DFT results

HSE06+D3(BJ) run on monoclinic ordered InTe₀.₂₅S₀.₂₅Se₀.₅ (Cm, monoclinic) (remark: doubtful: it includes the strain energy of another functional's geometry) finished: enthalpy of mixing ΔH_mix from the Cm end members In₂TeSe and In₂SSe = 9.933 meV/atom